With rev-vdW-DF2, we obtain for PtGeI4Br2 (P1) a volume of 33.2 Å³ per atom.
Calculations on BiAs2Te3I3 (R3) with G₀W₀@r²SCAN (with r²SCAN's spin-orbit coupling added) yield a theoretical least direct gap by G0W0 with spin-orbit coupling of 1.02 eV and a theoretical excess of the least direct gap over the band gap by G0W0 with spin-orbit coupling of 0.04 eV.